Simulation summary

[r2SCAN on HSE06 geometries] diamond cubic Si in Fd-3m, N at a substitutional site (N_Si), charge 0, spin 1/2, about C3v symmetry, nucleus: Si with 4 Si at 2.32 to 2.35 Å, 2.32 Å from the atom with the most spin, mean of 3 alike: Voronoi atomic spin population ρ = 0.022 electrons